{"compound": "BaSrTiSnO6", "space_group": "Pmm2", "method": "RPBE", "remark": "doubtful", "hole effective mass (harmonic mean over directions) [m0]": 1.082}
{"compound": "AlGa2PAs2", "space_group": "P1", "method": "DFT-PBEsol", "hole effective mass (harmonic mean over directions) [m0]": 0.172, "mixing enthalpy with respect to P3m1 Ga3PAs2 and P3m1 Al3PAs2 [meV atom⁻¹]": 3.402}
{"compound": "ordered GeS0.5Se0.5", "space_group": "P21/m", "system": "nanosheet, 4-layer-thick film", "method": "rev-vdW-DF2", "remark": "doubtful", "hole effective mass (harmonic mean over directions) [m0]": 0.528}
{"compound": "Zn5Se4Te", "space_group": "R3m", "method": "DFT-PBEsol", "hole effective mass (harmonic mean over directions) [m0]": 0.275}
{"compound": "HfGeSi4N8", "space_group": "I-4", "method": "DFT-PBE", "remark": "doubtful", "hole effective mass (harmonic mean over directions) [m0]": 2.286}
{"compound": "Ga6BiPO14", "space_group": "R3m", "method": "WC", "hole effective mass (harmonic mean over directions) [m0]": 4.136}
{"compound": "SnO", "space_group": "Pmn21", "system": "nanosheet, 4-layer-thick film", "method": "PBE+D3(BJ)", "remark": "doubtful", "hole effective mass (harmonic mean over directions) [m0]": 1.553}
{"compound": "ordered Sn0.25Si0.75C", "space_group": "P-43m", "method": "DFT-PBEsol", "hole effective mass (harmonic mean over directions) [m0]": 0.596}
{"compound": "Sc3In3Y2N8", "space_group": "Pm", "method": "DFT (r2SCAN)", "remark": "doubtful", "hole effective mass (harmonic mean over directions) [m0]": 0.548}
{"compound": "AlI3O9", "space_group": "P63", "method": "DFT (r2SCAN)", "remark": "doubtful", "hole effective mass (harmonic mean over directions) [m0]": 4.306}
{"compound": "Li9Bi2Sb", "space_group": "Immm", "method": "BLYP", "hole effective mass (harmonic mean over directions) [m0]": 0.264, "Hill-averaged shear modulus GH [GPa]": 18.91, "Young's modulus E in the Hill approximation [GPa]": 46.16, "maximum zone-centre phonon frequency ω_max of the modelled cell [cm^-1]": 361.5, "mixing enthalpy with respect to Fm-3m Li3Bi and Fm-3m Li3Sb [meV atom⁻¹]": 1.107, "Poisson's ratio νH in the Hill approximation": 0.221}
{"compound": "LuScGa2O6", "space_group": "P-3m1", "method": "DFT-PBEsol", "remark": "doubtful", "hole effective mass (harmonic mean over directions) [m0]": 1.060}
{"compound": "BaPCl", "space_group": "Cc", "method": "PBE+SOC", "hole effective mass (harmonic mean over directions) [m0]": 1.133}
{"compound": "In2Ga2P3As", "space_group": "Amm2", "method": "DFT-PBEsol", "hole effective mass (harmonic mean over directions) [m0]": 0.119}
{"compound": "Ga2Al2SbAs3", "space_group": "R3m", "method": "DFT-PBEsol", "hole effective mass (harmonic mean over directions) [m0]": 0.092, "mixing enthalpy with respect to R3m GaAlSb2 and R3m GaAlAs2 [meV atom⁻¹]": 26.45}
{"compound": "WSSe", "space_group": "R3m", "system": "nanosheet, 1 ML", "method": "PBE+D3(BJ)", "hole effective mass (harmonic mean over directions) [m0]": 0.469}